| Formula | Space group | Method | Density ρ [g/cm³] | E$_{coh}$ [eV/atom] |
|---|---|---|---|---|
| WI4Cl2 | P-1 | r²SCAN+rVV10 | 5.55 | 2.84 |